{"compound": "a single Al adatom on Cu(100)", "method": "DFT (PBEsol)", "remark": "the same calculation in r2SCAN+rVV10 missed its lab check on metal adatoms", "adsorption energy referenced to the isolated gas-phase atom (negative if bound) [eV]": -3.845}
{"compound": "amorphous WO₃ with 4.1 OH/nm² (model of the native oxide on W)", "system": "reaction O-H* + Ru(EtCp)2 → O-Ru(EtCp)* + EtCpH (Ru(EtCp)2 = bis(ethylcyclopentadienyl)ruthenium) at a full inhibitor layer of (dimethylamino)trimethylsilane (bound by SiMe3(NMe2) + H* → SiC3H9* + C2H7N; 2.7 per nm²), less one molecule per cell,, supercell area of 1.46 nm²", "method": "rev-vdW-DF2//r2SCAN+rVV10", "remark": "not checked against measurements; one patch of a glass that a learned potential made", "E(adsorbed products) − E(separated reactants) [eV]": 1.93, "reaction energy from the separated reactants to the separated products [eV]": 1.82}
{"compound": "bare (110) face of molybdenum", "system": "reaction HfCl4 → HfCl3* + Cl* at a full inhibitor layer of butanethiol (bound by BuSH → C4H9S* + ½ H2; 5.9 per nm²), supercell area of 1.54 nm²", "method": "rev-vdW-DF2//r2SCAN+rVV10", "remark": "not checked against measurements; the inhibitors move aside, over an unknown barrier; the top may be a constrained point on the way into the layer", "transition-state level, with the zero of energy at the separated reactants [eV]": 3.19, "transition-state energy difference between the inhibited and uninhibited surfaces (inhibited − uninhibited, each at its best site) [eV]": 6.03}
{"compound": "the reaction CH4* → CH3* + H* on Ru(0001) precovered with 6.9 CH3 per nm²", "system": "1.02 nm² cell", "method": "r2SCAN+rVV10//rev-vdW-DF2", "remark": "the same calculation in rev-vdW-DF2 missed its lab check on clean surfaces' barriers", "barrier height from the adsorbed reactant to the transition state [eV]": 0.70, "E_a of the reverse step, with the products adsorbed apart as the reference [eV]": 0.58, "TS energy vs. gas-phase reactant [eV]": 0.55, "ΔE_TS relative to the clean surface (gas-phase reference for both) [eV]": 0.12}
{"compound": "gaseous Ru(CO)(CNMe)", "system": "name: carbonyl(methyl isocyanide)ruthenium", "method": "B2GP-PLYP-D3(BJ)//ωB97X-D3(BJ)", "remark": "a ground state's spin is unsure", "ΔE_elec(triplet − singlet) [eV]": 0.36}
{"compound": "Al_In with added H near the a-Al₂O₃/a-In₃GaZn₂O₈ interface", "system": "d_int = 6.6 Å (in a-In₃GaZn₂O₈, from interface #1)", "method": "HSE06 hybrid DFT", "remark": "one site in one model", "total spin magnetisation in charge state +1 [μB]": 0.00}
{"compound": "gaseous Ga(tBu)", "system": "name: (tert-butyl)gallium", "method": "ωB97X-D3(BJ)", "net Hirshfeld charge on the Ga atom [e]": 0.20, "Hirshfeld charge q(tBu) [e]": -0.20}
{"compound": "amorphous In-Ga-Zn oxide (In:Ga:Zn = 2:1:1)", "system": "Ga atom (with a share of the trapped electrons; neighbours O at 1.82, 1.83 and 1.91 Å; nearest metal Ga at 2.48 Å; 3.33 Å from the defect) at an O vacancy holding one H (charge -1; as H on metal; the missing O was bonded to 1 In, 1 Ga and 1 Zn; nearest metals Zn at 1.9 Å, In at 2.2 Å, Ga at 2.4 Å, Ga at 3.0 Å and Ga at 3.4 Å)", "method": "r2SCAN meta-GGA", "remark": "not checked against measurements; a learned potential made the glass; metals trap two of the electrons, and in HSE06 such forms are almost never as stable as charge +1; includes a lasting rearrangement of the glass; without the cell's charged background, about 0.2 eV higher per unit of positive charge; with the core hole its sign may differ", "initial-state contribution to the Ga 1s binding energy shift from the average over Ga atoms in the defect-free film [eV]": -0.13, "initial-state Ga 1s core-level binding energy shift relative to the same atom in the defect-free structure [eV]": 0.03}